DFT results

At the r²SCAN level, LaMgAuGa₂ in Imm2 shows an interband contribution to ε_2 at 3 eV of 14 and an interband contribution to ε_2 at 5 eV of 6.4. At the HSE level, CsTc(SO4)2 in P-3 shows a calculated energy band gap of 2.4 eV. At the r²SCAN level, LaFeGa₂ in Cmmm shows a net spin moment of 0.0 Bohr magnetons per atom. At the r²SCAN+rVV10 level, Rb₂TlPaBr₈ in P2/m shows a nearest-neighbour Pa–Br distance of 2.70 Å, a nearest-neighbour Tl–Br distance of 3.10 Å and a nearest-neighbour Rb–Br distance of 3.23 Å. At the r²SCAN level, LaRhIr₂B₂ in Cmmm shows a CIE L* of 77, a color coordinate a* of 3, a CIELAB b* of 7 and a chroma in the CIE L*a*b* colour space of 7. According to r²SCAN, W₂Rh₃Ir₃ in Amm2 has an unscreened Drude plasma energy of 4.34 eV, a lowest of the three principal unscreened plasma energies of 4.24 eV, a fraction of incident sunlight absorbed by an opaque specimen of 38 %, a luminous transmittance of a 10 nm thick film of 9 %, a width of the hyperbolic frequency range of 0.00 eV and an interband ε_2 averaged over 800–2500 nm of 39. According to r²SCAN, Sc₂W₄Si₅ in Ibam has a g(E_F) of 0.43 per eV per atom. According to r²SCAN+U, SrLaCrO₄ in I4mm has a La 5d orbital occupancy per atom of 1.2, a mean energy of the filled lanthanum 5d states measured from the valence band edge of -3.34 eV, a La 4f orbital occupancy per atom of 0.2, a mean energy of the filled lanthanum 4f states measured from the valence band edge of -2.52 eV, a Cr 3d orbital occupancy per atom of 4.1 and a mean energy of the filled chromium 3d states measured from the valence band edge of -2.39 eV. At the r²SCAN+rVV10 shifted to the HSE06 gap level, C₁₃H₇ClN₂O₂ in P-1 shows a threshold energy for direct absorption of 1 per micrometer of 3.62 eV, a calculated absorption edge offset above E_g of 0.16 eV, a threshold energy for direct absorption of 10 per micrometer of 4.21 eV, a direct absorption coefficient at 589 nm of 0.00 per μm and a theoretical maximum power conversion efficiency of a 0.5 μm thick solar cell from direct absorption of 0.9 %. At the r²SCAN level, titanyl fluoride in P4/mmm shows an effective mass of conduction electrons within the a–b plane of 1.1 mₑ. At the r²SCAN+rVV10 level, TlSr₂YBr₈ in P2/m shows a valence-band separation E_v1 − E_v2 of 0.80 eV. According to r²SCAN+rVV10, K₄US₅ in I4 has an effective mass of holes in the a–b plane of 6.7 mₑ and an effective hole mass along the crystallographic c axis of 7.0 mₑ. According to r²SCAN, La2GeN in Cmcm has a reflectance at 450 nm of 35 %, a reflectance at 550 nm of 35 %, a reflectance at 633 nm of 39 % and a reflectance at 650 nm of 38 %. At the r²SCAN level, Sc₂ZrFe in Cmcm shows a d ln μ/d ln V of the magnetic moment μ of 2.11 and a bulk modulus (K) of 73.7 GPa. According to r²SCAN+U+rVV10, Cs3MnCl5 in I4/mcm has a calculated energy band gap of 5.0 eV. At the r²SCAN level, Fr₂EuAgF₆ in Fm-3m shows a splitting between the top valence band and the next same-spin band of 0.04 eV. According to r²SCAN, CuPt4Se8 in F-43m has a mean Bader effective charge Q_B of Cu of 0.43 e, a mean Bader effective charge Q_B of Pt of 0.19 e and a mean Bader effective charge Q_B of Se of -0.15 e. According to r²SCAN, Mg₄MoRh₅ in P4/mmm has an unscreened Drude plasma energy of 5.34 eV, a lowest of the three principal unscreened plasma energies of 3.87 eV, a lowest plasmon excitation energy of 14.19 eV, a −ε_1/ε_2 at 633 nm of 0.29, a fraction of incident sunlight absorbed by an opaque specimen of 35 % and a luminous transmittance of a 10 nm thick film of 25 %. According to r²SCAN+rVV10, Rb₂SrCeS₄ in P2/m has a valence-band separation E_v1 − E_v2 of 0.13 eV. At the r²SCAN level, La2Ir2In3 in C2/m shows an unscreened Drude plasma energy of 3.67 eV, a lowest of the three principal unscreened plasma energies of 2.78 eV, a lowest plasmon excitation energy of 12.53 eV, a fraction of incident sunlight absorbed by an opaque specimen of 45 %, a luminous transmittance of a 10 nm thick film of 24 % and a width of the hyperbolic frequency range of 0.00 eV. At the r²SCAN+U level, NH₄Fe(HAsO₄)₂ in P-1 shows a maximum integrated spin magnetization within an atomic sphere of 4.03 μB. According to r²SCAN+U+rVV10, Pb₅CuBr₁₂ in C2/m has a Cu atomic magnetic moment μ(Cu) of 0.50 μB. At the r²SCAN level, Au₅In₂ in C2/m shows a Fermi-level DOS including spin-orbit effects of 0.28 per eV per atom. According to r²SCAN, Ag2Au2In in C2/c has an interband contribution to ε_2 at 0.5 eV of 102, an interband contribution to ε_2 at 0.75 eV of 60, an interband contribution to ε_2 at 1 eV of 39, an interband contribution to ε_2 at 1.25 eV of 26, an interband contribution to ε_2 at 1.5 eV of 15 and an interband contribution to ε_2 at 2 eV of 7.6.